Calculated properties

rev-vdW-DF2//r²SCAN+rVV10 predicts that the etch step (*Si)2(*SiH)SiH + F2(g) → (*Si)2SiHF + *SiHF (F2 breaking the Si-Si dimer bond; doped with As; As in place of a subsurface Si, two bonds from the site) on Si(100)-(2×1), with one H on each dimer atom (1.18 nm² cell) (remark: not checked against measurements) has an E(product) − E(separated reactants) of -7.38 eV.
optB88-vdW//rev-vdW-DF2 gives the reaction cyclo[C(CHCH3)CHCHCHCH]* → cyclo[C(CH)CHCHCHCH]* + CH3* on Ni-terminated δ-Ni2Si(100) (axes b < a < c) (remark: not checked against measurements) an energy change of the surface reaction, each species adsorbed on its own of 0.76 eV.
r²SCAN+rVV10//rev-vdW-DF2 gives the decomposition of chemisorbed or physisorbed CH$_3$C(C)CH$_3$ to surface-bound CH$_3$C(C)CH$_2$ and H on Al/Co-terminated CoAl(110) (remark: not checked against measurements; the slab's lower magnetic state isn't used) an energy change of the surface reaction, each species adsorbed on its own of -0.18 eV.
RPBE//rev-vdW-DF2 gives Si$_2$Cl$_6$(ads) → 2 SiCl$_3$(ads) on Mo$_5$Si$_3$(110) with Si termination (remark: not checked against measurements) an energy change of the surface reaction, each species adsorbed on its own of -0.77 eV.
r²SCAN+rVV10//rev-vdW-DF2 gives CHOH* → COH* + H* on Mo(321) (remark: not checked against measurements) an energy change of the surface reaction, each species adsorbed on its own of -0.90 eV.
r²SCAN+rVV10//rev-vdW-DF2 predicts that the reaction SiCl2N(C(CH3)(NCH(CH3)2))(CH(CH3)2)* → SiClN(C(CH3)(NCH(CH3)2))(CH(CH3)2)* + Cl* on Si-terminated CoSi2(111) (remark: not checked against measurements) has an energy change of the surface reaction, each species adsorbed on its own of -0.11 eV.
RPBE//rev-vdW-DF2 predicts that the reaction Ru(C6H6)(chd)* → Ru(cyclo[CCHCHCHCHCH])(chd)* + H* on Ru(10-11) (chd: 1,3-cyclohexadiene) (remark: this method puts whole depositions too far uphill) has an energy change of the surface reaction, each species adsorbed on its own of -2.12 eV.
ωB97M-V//r²SCAN+rVV10 predicts that the reaction [C2H5O]* + MoO2Cl2 → Cl* + [C2H5O]MoO2Cl at a full inhibitor layer of ethanol (bound by EtOH + OH* → C2H5O* + H2O; 3.4 per nm²) on model native oxide of W: a-WO$_3$, 4.1 OH nm⁻² (1.46 nm² of surface per supercell) (remark: not checked against measurements; one patch of a glass that a learned potential made) has a net reaction energy with reactants and products at infinite separation of 1.72 eV.
r²SCAN+rVV10//rev-vdW-DF2 predicts that the dissociation of adsorbed Al(CH$_3$)$_3$Cl into adsorbed Al(CH$_3$)$_2$Cl and CH$_3$ on the Al-terminated Al$_3$Ti(110) surface (remark: this method puts whole depositions too far uphill; an adsorbate has partly split) has an energy change of the surface reaction, each species adsorbed on its own of -0.23 eV.
r²SCAN+rVV10//rev-vdW-DF2 predicts that the dissociation of adsorbed MoO(OH)Cl$_2$ into adsorbed MoO(OH)Cl and Cl on Mo/N-terminated β-Mo$_2$N(001) (remark: this method puts whole depositions too far uphill) has an energy change of the surface reaction, each species adsorbed on its own of 0.13 eV.
rev-vdW-DF2//r²SCAN+rVV10 predicts that the reaction [C5H7O2]* + Zr(NMe2)4 → NMe2* + [C5H7O2]Zr(NMe2)3* (Zr(NMe2)4 = tetrakis(dimethylamido)zirconium) at a full inhibitor layer of acetylacetone (enol) (bound by Hacac → C5H7O2* + ½ H2; 2.7 per nm²), less one molecule per cell, on clean (111) facet of Cu (1.48 nm² of surface per supercell) (remark: not checked against measurements; a product has no bond to the surface, and might desorb) has a ΔE, separated reactants → adsorbed products of -1.81 eV.
optB88-vdW//r²SCAN+rVV10 predicts that the reaction MoCl5 → MoCl4* + Cl* at a full inhibitor layer of CF3COOH (bound by CF3COOH → C2OF3* + O* + ½ H2; 3.4 per nm²) on clean (110) facet of W (1.48 nm² of surface per supercell) (remark: not checked against measurements) has a ΔE, separated reactants → adsorbed products of -0.70 eV.
optB88-vdW//r²SCAN+rVV10 predicts that the reaction O-H* + Ru(tmm)(CO)3 → O-Ru(CO)3(tmm·H)* (Ru(tmm)(CO)3 = tricarbonyl(trimethylenemethane)ruthenium) at a full inhibitor layer of butanethiol (bound by BuSH + OH* → C4H9S* + H2O; 5.2 per nm²), less one molecule per cell, on amorphous InGaZnO$_4$ with 6.9 OH/nm² (1.16 nm² of surface per supercell) (remark: not checked against measurements; one patch of a glass that a learned potential made; the slab has a lower form) has a ΔE, separated reactants → adsorbed products of 1.78 eV.
optB88-vdW//rev-vdW-DF2 predicts that the reaction Ta(NH2)Cl2* → Ta(NH)Cl2* + H* on N-terminated ε-TaN(10-11) (remark: this method puts whole depositions too far uphill) has an energy change of the surface reaction, each species adsorbed on its own of -1.45 eV.
ωB97M-V//r²SCAN+rVV10 gives the reaction [C6H5S]* + Mo(CO)6 → [C6H5S]Mo(CO)5* + CO at a full inhibitor layer of benzenethiol (bound by PhSH + NH2* → C6H5S* + NH3; 3.4 per nm²) on amorphous Si3N4 with 4.3 NH2 and 4.3 NH per nm² (1.16 nm² cell) (remark: not checked against measurements; its edge-sharing tetrahedra may be unusually reactive; one patch of a glass that a learned potential made; the separated products may be too high; the slab has a lower form) a net reaction energy with reactants and products at infinite separation of 1.47 eV.
optB88-vdW//r²SCAN+rVV10 predicts that the reaction SnCl4 → SnCl3* + Cl* on amorphous Al$_2$O$_3$ with 7.2 OH/nm² (1.11 nm² of surface per supercell) (remark: not checked against measurements; one patch of a glass that a learned potential made; other bonds change too; the slab has a lower form) has a ΔE, separated reactants → adsorbed products of -1.10 eV.
optB88-vdW//rev-vdW-DF2 predicts that CH$_4$* dissociation to CH$_3$* and H* on C54-phase TiSi$_2$(131) with mixed Si/Ti termination (indexed with a < b < c) (remark: not checked against measurements) has an energy change of the surface reaction, each species adsorbed on its own of 0.35 eV.
ωB97M-V//r²SCAN+rVV10 predicts that the reaction Mo(CO)5* + H2 → Mo(CO)4(H2)* + CO on AlN(0001), with NH2 on three in four of the top Al atoms and NH3 on the rest, carrying the product of Mo(CO)6 → Mo(CO)5* + CO (1.00 nm² of surface per supercell) (remark: not checked against measurements; the polar slab has an unscreened field) has a ΔE, separated reactants → adsorbed products of 0.70 eV, a net reaction energy with reactants and products at infinite separation of 0.85 eV and a reaction energy for desorption of the gaseous product of 0.15 eV.
RPBE//rev-vdW-DF2 gives Si$_2$H$_6$* → SiH$_3$SiH$_2$* + H* on Mo-precovered, Si-terminated tetragonal MoSi$_2$(112) (19.4 Mo/nm²) (slab area 1.24 × 10⁻¹⁴ cm² per cell) (remark: not checked against measurements; the surface itself rearranges; the layer rearranges into a lower form than its reference; an adsorbed state may be short-lived; it may split as it lands; a pose with a barely broken bond is lower) an energy change of the surface reaction, each species adsorbed on its own of -0.50 eV.
optB88-vdW//rev-vdW-DF2 predicts that CH$_3$CCHC* → CH$_2$CCHC* + H* on Rh(111) (remark: not checked against measurements) has an energy change of the surface reaction, each species adsorbed on its own of -0.14 eV.
r²SCAN+rVV10 predicts that the reaction HfCl4 → HfCl3* + Cl* at a full inhibitor layer of acetylacetone (enol) (bound by Hacac + OH* → C5H7O2* + H2O; 2.8 per nm²) on Cu native-oxide surrogate, Cu$_2$O(100) with 5.6 bridging OH per square nanometer (1.43 nm² of surface per supercell) (remark: not checked against measurements; in the adsorbed product the ligand only bridges to the surface) has a ΔE, separated reactants → adsorbed products of -1.11 eV.
r²SCAN+rVV10//rev-vdW-DF2 predicts that P(CH$_3$)$_2$(ads) → PCH$_3$(ads) + CH$_3$(ads) on Al-terminated theta-CuAl$_2$(001) (remark: not checked against measurements) has an energy change of the surface reaction, each species adsorbed on its own of -0.48 eV.
ωB97M-V//r²SCAN+rVV10 gives the ligand transfer F* + NbCl5 → Cl* + NbFCl4, which hands Cl to a top Hf atom (originally bonded to 5 F and 3 O) on F-covered monoclinic HfO$_2$($\bar{1}$11), 18.3 F atoms/nm² (periodic surface cell, 1.31 nm² in area) (remark: not checked against measurements; the product has a lower form; the starting site has a lower form; the surface is metastable, as it has a lower form) a reaction energy ΔE = E(separated products) − E(separated reactants) of 0.55 eV and a desorption energy of the gaseous reaction product of 1.57 eV.
optB88-vdW//rev-vdW-DF2 predicts that the surface reaction Al(N(CH$_3$)$_3$)(ads) → Al(ads) + N(CH$_3$)$_3$(ads) on RuAl(100) with Al termination (remark: this method puts whole depositions too far uphill) has an energy change of the surface reaction, each species adsorbed on its own of -0.48 eV.
RPBE//r²SCAN+rVV10 gives the reaction OH* + aniline → NHPh* + H2O on native-oxide model for ruthenium consisting of a disordered RuO$_2$ layer on Ru(0001) with 3.8 OH per square nanometre (1.57 nm² of surface per supercell) (remark: not checked against measurements; its electronic state is in doubt; one patch of a glass that a learned potential made) a ΔE, separated reactants → adsorbed products of 0.84 eV, a net reaction energy with reactants and products at infinite separation of 0.97 eV and a reaction energy for desorption of the gaseous product of 0.13 eV.
r²SCAN+rVV10 predicts that the reaction Ru(tmm)(CO)3 → Ru(tmm)(CO)2* + CO* (Ru(tmm)(CO)3 = tricarbonyl(trimethylenemethane)ruthenium) at a full inhibitor layer of ethanol (bound by EtOH → C2H5O* + ½ H2; 4.2 per nm²) on clean (111) facet of Pt (1.67 nm² of surface per supercell) (remark: not checked against measurements; the reference layer relaxed to a lower form) has a ΔE, separated reactants → adsorbed products of -0.71 eV.
r²SCAN+rVV10 gives the reaction RuO4 → RuO3* + O* at a full inhibitor layer of trimethoxy(propyl)silane (bound by Si(nPr)(OMe)3 → SiC5H13O2* + CH3O*; 1.7 per nm²), less one molecule per cell, on bare TiN(100) (1.78 nm² cell) (remark: not checked against measurements; its electronic state is in doubt; other bonds change too) a ΔE, separated reactants → adsorbed products of -9.27 eV.
RPBE//r²SCAN+rVV10 predicts that the etch step (*O)3Si(CH3) + HF(g) + H2O(g) → (*O)3SiF + CH4(g) + H2O(g) (HF replacing CH3, with H2O as the proton's relay) on amorphous SiO2 with 4.1 Si-CH3 per nm² (at a site where one Si atom starts bonded to O at 1.62, O at 1.64, O at 1.67, C at 1.85 Å, 1.45 nm² cell) (remark: not checked against measurements; may include the release of crowding strain; one patch of a glass that a learned potential made; one site of one small amorphous model) has a reaction energy ΔE = E(separated products) − E(separated reactants) of -1.66 eV, an energy of the adsorbed product state with respect to the separated reactants of -1.60 eV and a combined desorption energy of the two gas-phase products of -0.06 eV.
r²SCAN+rVV10 predicts that the reaction O-H* + HfCp(OMe)3 → O-Hf(C5H5)(OMe)2* + MeOH (HfCp(OMe)3 = (cyclopentadienyl)trimethoxohafnium) on amorphous TiO$_2$ with 4.1 OH/nm² (1.46 nm² of surface per supercell) (remark: not checked against measurements; one patch of a glass that a learned potential made) has a ΔE, separated reactants → adsorbed products of -2.54 eV, a net reaction energy with reactants and products at infinite separation of -1.12 eV and a reaction energy for desorption of the gaseous product of 1.42 eV.
r²SCAN on r²SCAN+rVV10 geometries predicts that the reaction Si-OH + HCl → Si-Cl + H2O of one molecule with one Si-OH bond in amorphous SiO2 with one OH group to six Si (modelled as Si36O75H6) (at one 1.62 Å bond picked as typical, with the attacked Si bonded to 4 O, and the leaving O to 1 H and 1 Si at an angle of 114° to the bond) (remark: the same calculation in r2SCAN+rVV10 missed its lab check on reaction energies; the glass is a bond-switching model) has a reaction energy E$_{rxn}$ (w.r.t. the isolated molecule and bare glass, by-product outgassed, negative if downhill) of 0.41 eV.
r²SCAN+rVV10 predicts that the reaction SiH3Me → SiH2Me* + H* (SiH3Me = methylsilane) on clean Si$_{0.5}$Ge$_{0.5}$(100)-p(2×2) with buckled dimers (1.22 nm² of surface per supercell) (remark: not checked against measurements; one random arrangement of the alloy) has a ΔE, separated reactants → adsorbed products of -1.97 eV.
optB88-vdW//rev-vdW-DF2 gives the reaction Al(N(CH3)2)I2* → Al(N(CH3)2)I* + I* on Al-terminated γ-TiAl(110) (remark: this method puts whole depositions too far uphill) an energy change of the surface reaction, each species adsorbed on its own of -0.01 eV.